Calculated properties

Formula  Symmetry  Functional  ⟨d⟩ from the In site to its 3 NNs [Å]
Y2Co2CIn2  C2/m, monoclinic  DFT-PBEsol  2.561